{"compound": "Hg2Zn3SeTe4", "space_group": "Imm2", "system": "(010) surface, 6.5 Å film", "method": "PBE+D3", "valence band maximum below the vacuum level [eV]": 4.82}
{"compound": "ZrSiC2", "space_group": "P63mc", "system": "(10-10) surface, 8.5 Å film", "method": "LDA", "valence band maximum below the vacuum level [eV]": 3.44}
{"compound": "Hg3B2O6", "space_group": "R-3c", "system": "atomically thin sheet, 2L", "method": "PBE+D3(BJ)", "valence band maximum below the vacuum level [eV]": 6.59}
{"compound": "InS", "space_group": "R3m", "system": "atomically thin sheet, 1L nanosheet", "method": "revPBE+D3(BJ)", "valence band maximum below the vacuum level [eV]": 6.45}
{"compound": "Sc2F3Br3", "space_group": "R3", "system": "atomically thin sheet, 2L", "method": "PBE+D3(BJ)", "remark": "doubtful", "valence band maximum below the vacuum level [eV]": 5.51}
{"compound": "Janus SnSSe", "system": "atomically thin sheet, 1L nanosheet", "method": "PBE0@PBE", "remark": "doubtful", "valence band maximum below the vacuum level [eV]": 7.16}
{"compound": "BaTe", "system": "(110)-oriented slab, film thickness ~10 Å", "method": "PBE0@PBE", "valence band maximum below the vacuum level [eV]": 4.90}
{"compound": "Li2NbBiO6", "space_group": "R-3", "system": "(11-20) surface, 7.8 Å film", "method": "PBEsol", "valence band maximum below the vacuum level [eV]": 7.04}
{"compound": "Hg2Mg3S4Se", "space_group": "R3m", "system": "(11-20) surface, 8.2 Å film", "method": "RPBE", "valence band maximum below the vacuum level [eV]": 5.60}
{"compound": "InRbTe2", "system": "(101)-oriented slab, ≈8 Å thick, Rb → Au substitution at the outermost Rb sites", "method": "PBEsol", "valence band maximum below the vacuum level [eV]": 5.25}
{"compound": "AlInSbAs(11-20) slab", "space_group": "P3m1", "system": "19.7 Å slab", "method": "r²SCAN+D3(BJ)-ATM", "valence band maximum below the vacuum level [eV]": 5.02}
{"compound": "Sc2O3", "space_group": "C2/m", "system": "(100) surface, 11.3 Å film", "method": "r2SCAN", "valence band maximum below the vacuum level [eV]": 6.80}
{"compound": "Al4PAs2Sb", "space_group": "R3m", "system": "(11-20) surface, 10.2 Å film", "method": "r2SCAN", "valence band maximum below the vacuum level [eV]": 5.21}
{"compound": "Ga2S2Se(010) slab", "space_group": "Cc", "system": "9.8 Å slab", "method": "PBEsol", "valence band maximum below the vacuum level [eV]": 6.03}
{"compound": "Tl5InI6", "system": "sheet", "method": "PBE", "remark": "doubtful", "valence band maximum below the vacuum level [eV]": 4.95}
{"compound": "ordered Hf0.5Ti0.5O2", "system": "(100)-oriented slab, ≈8 Å thick, O → Se substitution at the outermost O sites", "method": "HSE06", "valence band maximum below the vacuum level [eV]": 7.82}
{"compound": "AsP(11-20) slab", "space_group": "R3m", "system": "9.1 Å slab", "method": "LDA", "valence band maximum below the vacuum level [eV]": 5.16}
{"compound": "BeLiBO3(010) slab", "space_group": "P-1", "system": "4.0 Å slab", "method": "HSE06@PBE", "valence band maximum below the vacuum level [eV]": 7.26}
{"compound": "GeBrI", "space_group": "P3m1", "system": "atomically thin sheet, 3L", "method": "LDA+SOC", "remark": "doubtful", "valence band maximum below the vacuum level [eV]": 5.28}
{"compound": "MnBi2Te4", "space_group": "R-3m", "system": "sheet, 1 layer", "method": "PBE+D3(BJ)", "valence band maximum below the vacuum level [eV]": 4.67}
{"compound": "HgSe", "system": "(110)-oriented slab, ≈9 Å thick, Se → S substitution at the outermost Se sites", "method": "PBEsol", "valence band maximum below the vacuum level [eV]": 5.51}
{"compound": "AlGa2As3(010) slab", "space_group": "Imm2", "system": "6.1 Å slab", "method": "PBE+D3", "valence band maximum below the vacuum level [eV]": 5.21}
{"compound": "rutile ZnF2(001) slab", "system": "7.9 Å slab", "method": "HSE06@PBE", "valence band maximum below the vacuum level [eV]": 9.68}
{"compound": "ordered SnS0.6Se1.4", "space_group": "Cm", "system": "atomically thin sheet, 2L", "method": "PBE+D3(BJ)", "remark": "doubtful", "valence band maximum below the vacuum level [eV]": 6.04}
{"compound": "ordered AlP0.5Sb0.5(11-20) slab", "space_group": "R3m", "system": "4.1 Å slab", "method": "PBEsol", "valence band maximum below the vacuum level [eV]": 5.58}
{"compound": "GaIn3As2Sb2(010) slab", "space_group": "Cm", "system": "6.6 Å slab", "method": "HSE06", "valence band maximum below the vacuum level [eV]": 5.14}
{"compound": "Ga2NP(11-20) slab", "space_group": "P3m1", "system": "3.5 Å slab", "method": "vdW-DF-C09", "valence band maximum below the vacuum level [eV]": 5.37}
{"compound": "GaTe", "system": "neutral gallium on the tellurium site in a sheet, 36 atoms per supercell", "method": "HSE06", "remark": "doubtful", "valence band maximum below the vacuum level [eV]": 4.82}
{"compound": "ordered Sn0.25Si0.75(11-20) slab", "space_group": "P3m1", "system": "6.0-Å-thick slab passivated with hydrogen", "method": "r2SCAN", "valence band maximum below the vacuum level [eV]": 5.26}
{"compound": "SnPb3O4", "space_group": "I4mm", "system": "sheet, 2 layers", "method": "r2SCAN", "remark": "doubtful", "valence band maximum below the vacuum level [eV]": 4.98}
{"compound": "wurtzite ZnS", "space_group": "P63mc", "system": "(10-10) surface, 6.6 Å film", "method": "PBE+D3", "valence band maximum below the vacuum level [eV]": 5.93, "experiment": "ZnS (phase not stated): ionisation energy = 7.5 eV (photothreshold)"}
{"compound": "4H-SiC", "space_group": "P63mc", "system": "(10-10) surface, 8.0 Å film, hydrogen-capped", "method": "PBEsol+D3", "valence band maximum below the vacuum level [eV]": 5.04}